| compound | system | method | remark | result |
|---|---|---|---|---|
| a-In–Ga–Zn–O with cation ratio In:Ga:Zn = 4:1:1 | O atom (bonded to 1 In and 2 Ga; to 2 In and 2 Ga without the defect; 3.87 Å from the defect) at an O vacancy (charge +2; the missing O was bonded to 2 In and 1 Ga; nearest metals Ga at 2.2 Å, In at 2.3 Å, In at 2.4 Å, Zn at 3.0 Å and In at 3.0 Å) | DFT (r2SCAN) | such values missed their lab check; a learned potential made the glass; includes a lasting rearrangement of the glass | quadrupole coupling C_Q of ¹⁷O 6.02 MHz; field-gradient asymmetry η 0.49 |
| a-In–Ga–Zn–O with cation ratio In:Ga:Zn = 3:2:1 | O atom (bonded to 2 In and 2 Ga; 2.58 Å from the defect) at an O vacancy holding one H (charge +1; as H on metal; the missing O was bonded to 1 In, 2 Ga and 1 Zn; nearest metals Ga at 1.8 Å, In at 2.0 Å, Ga at 2.6 Å, Zn at 3.1 Å and Ga at 3.2 Å) | LAK on r2SCAN geometries | such values missed their lab check; a learned potential made the glass | quadrupole coupling C_Q of ¹⁷O 1.98 MHz |
| a-In–Ga–Zn–O with cation ratio In:Ga:Zn = 2:3:1 | O atom (bonded to 1 In and 2 Ga at 1.82 to 2.32 Å), defect-free, quenched sample 5 | HSE06 on r2SCAN geometries | such values missed their lab check; a learned potential made the glass | quadrupole coupling C_Q of ¹⁷O 5.85 MHz |
| gallium zinc oxide (amorphous, 1 Ga per 2 Zn) | O atom (bonded to 1 Ga and 2 Zn; 2.81 Å from the defect) at interstitial H (charge -1; as a hydroxyl; nearest metals Zn at 2.4 Å, Zn at 2.4 Å, Zn at 2.7 Å, Zn at 2.9 Å and Ga at 3.3 Å) | DFT (r2SCAN) | such values missed their lab check; a learned potential made the glass; metals trap two of the electrons, and in HSE06 such forms are almost never as stable as charge +1; includes a lasting rearrangement of the glass | quadrupole coupling C_Q of ¹⁷O 3.86 MHz; field-gradient asymmetry η 0.43 |
| amorphous In<sub>2</sub>O<sub>3</sub> | O atom (bonded to 4 In at 2.08 to 2.36 Å), defect-free, quenched sample 5 | DFT (r2SCAN) | such values missed their lab check; a learned potential made the glass | quadrupole coupling C_Q of ¹⁷O -3.36 MHz; field-gradient asymmetry η 0.30 |
| InGaZnO<sub>4</sub> in a low-density amorphous state at 4.75 g/cm³ | O atom (of a hydroxyl; neighbours Zn at 1.98 Å (which has 4 O), Zn at 2.10 Å (3 O), In at 2.54 Å (6 O); H at 0.966 Å; 0.97 Å from the defect) at interstitial H (charge -1; as a hydroxyl; nearest metals Zn at 2.6 Å, Zn at 2.7 Å, In at 3.0 Å, Ga at 3.5 Å and In at 3.8 Å) | LAK on r2SCAN geometries | such values missed their lab check; a learned potential made the glass; the structure isn't a minimum in HSE06; metals trap two of the electrons, and in HSE06 such forms are almost never as stable as charge +1; includes a lasting rearrangement of the glass | quadrupole coupling C_Q of ¹⁷O -6.61 MHz; field-gradient asymmetry η 0.26 |
| indium zinc oxide (amorphous, 1 In per 3 Zn) | O atom (bonded to 3 In and 2 Zn; to 3 In and 1 Zn without the defect; 3.08 Å from the defect) at interstitial H (charge -1; as a hydroxyl; nearest metals In at 2.6 Å, Zn at 2.7 Å, In at 2.7 Å, Zn at 2.9 Å and Zn at 2.9 Å) | HSE06 on r2SCAN geometries | such values missed their lab check; a learned potential made the glass; it may ionize in a larger cell; metals trap two of the electrons, and in HSE06 such forms are almost never as stable as charge +1; includes a lasting rearrangement of the glass; the sign means little, as η is near 1 | quadrupole coupling C_Q of ¹⁷O 1.43 MHz |
| indium zinc oxide (amorphous, 1 In per 2 Zn) | O atom (bonded to 2 In and 3 Zn; to 2 In and 2 Zn without the defect; 3.61 Å from the defect) at an O vacancy holding two H (charge 0; as two H on metals; the missing O was bonded to 1 In and 3 Zn; nearest metals Zn at 1.9 Å, Zn at 2.0 Å, In at 2.1 Å, Zn at 2.7 Å and Zn at 2.9 Å) | LAK on r2SCAN geometries | such values missed their lab check; a learned potential made the glass | quadrupole coupling C_Q of ¹⁷O -1.98 MHz |
| amorphous In-Ga-Zn oxide (In:Ga:Zn = 5:1:3) | O atom (bonded to 2 In and 2 Zn; to 2 In and 3 Zn without the defect; 2.58 Å from the defect) at an O vacancy holding one H (charge -1; as H on metal; the missing O was bonded to 3 In and 1 Zn; nearest metals In at 2.0 Å, In at 2.0 Å, Zn at 2.3 Å, In at 2.5 Å and In at 3.7 Å) | HSE06 on r2SCAN geometries | such values missed their lab check; a learned potential made the glass; it may ionize in a larger cell; metals trap two of the electrons, and in HSE06 such forms are almost never as stable as charge +1 | quadrupole coupling C_Q of ¹⁷O 2.09 MHz |
| amorphous In-Ga-Zn oxide (In:Ga:Zn = 1:3:6) | O atom (bonded to 1 In, 2 Ga and 1 Zn; 2.86 Å from the defect) at interstitial H (charge -1; as a hydroxyl; nearest metals Ga at 2.5 Å, Zn at 2.7 Å, Ga at 2.8 Å, Zn at 2.9 Å and In at 2.9 Å) | DFT (r2SCAN) | such values missed their lab check; a learned potential made the glass; metals trap two of the electrons, and in HSE06 such forms are almost never as stable as charge +1; includes a lasting rearrangement of the glass | quadrupole coupling C_Q of ¹⁷O -1.41 MHz; field-gradient asymmetry η 0.66 |
| indium gallium oxide (amorphous, 1 In per 2 Ga) | O atom (of a hydroxyl; neighbours Ga at 1.86 Å (which has 4 O), In at 2.26 Å (5 O); H at 0.986 Å; 0.99 Å from the defect) at interstitial H (charge -1; as a hydroxyl; nearest metals Ga at 2.4 Å, In at 2.7 Å, Ga at 2.8 Å, Ga at 3.1 Å and Ga at 3.2 Å) | LAK on r2SCAN geometries | such values missed their lab check; a learned potential made the glass; metals trap two of the electrons, and in HSE06 such forms are almost never as stable as charge +1; includes a lasting rearrangement of the glass | quadrupole coupling C_Q of ¹⁷O 6.27 MHz; field-gradient asymmetry η 0.75 |
| a-In–Ga–Zn–O with cation ratio In:Ga:Zn = 1:2:1 | O atom (bonded to 2 In and 2 Zn; 3.93 Å from the defect) at interstitial H (charge -1; as a hydroxyl; nearest metals Ga at 2.3 Å, Ga at 2.3 Å, Zn at 2.8 Å, Zn at 3.0 Å and In at 3.0 Å) | HSE06 on r2SCAN geometries | such values missed their lab check; a learned potential made the glass; metals trap two of the electrons, and in HSE06 such forms are almost never as stable as charge +1; includes a lasting rearrangement of the glass | quadrupole coupling C_Q of ¹⁷O 2.56 MHz |
| a-In–Ga–Zn–O with cation ratio In:Ga:Zn = 10:1:1 | O atom (bonded to 3 In and 1 Ga; 3.84 Å from the defect) at interstitial H (charge -1; as a hydroxyl; nearest metals In at 2.7 Å, In at 2.8 Å, In at 2.8 Å, In at 3.0 Å and In at 3.0 Å) | HSE06 on r2SCAN geometries | such values missed their lab check; a learned potential made the glass; metals trap two of the electrons, and in HSE06 such forms are almost never as stable as charge +1; includes a lasting rearrangement of the glass | quadrupole coupling C_Q of ¹⁷O 3.16 MHz |
| indium gallium oxide (amorphous, 2 In per 1 Ga) | O atom (bonded to 1 In and 2 Ga; 3.51 Å from the defect) at an O vacancy (charge +2; the missing O was bonded to 3 In; nearest metals In at 2.2 Å, In at 2.3 Å, In at 2.5 Å, In at 3.4 Å and In at 3.4 Å) | LAK on r2SCAN geometries | such values missed their lab check; a learned potential made the glass; the sign means little, as η is near 1 | quadrupole coupling C_Q of ¹⁷O -4.40 MHz |
| a-In–Ga–Zn–O with cation ratio In:Ga:Zn = 5:1:6 | O atom (bonded to 2 In and 2 Zn; 3.10 Å from the defect) at interstitial H (charge -1; as H on metal; nearest metals Zn at 1.6 Å, In at 2.0 Å, Zn at 2.4 Å, Zn at 2.6 Å and Zn at 3.2 Å) | LAK on r2SCAN geometries | such values missed their lab check; a learned potential made the glass; usually not the lowest form at this charge; includes a lasting rearrangement of the glass | quadrupole coupling C_Q of ¹⁷O 2.05 MHz |
| amorphous Ga-Zn oxide (Ga:Zn = 2:1) | O atom (bonded to 2 Ga and 1 Zn; 3.53 Å from the defect) at interstitial H (charge +1; as a hydroxyl; nearest metals Zn at 2.3 Å, Ga at 2.4 Å, Zn at 2.5 Å, Ga at 2.7 Å and Ga at 3.2 Å) | DFT (r2SCAN) | such values missed their lab check; a learned potential made the glass; includes a lasting rearrangement of the glass | quadrupole coupling C_Q of ¹⁷O 4.25 MHz; field-gradient asymmetry η 0.05 |